First-principles data

Li4TaBiNb2O12 [R3], +3% uniaxial strain along [0001], other dimensions held
functional: rev-vdW-DF2
average electron effective mass: 2.31 m_e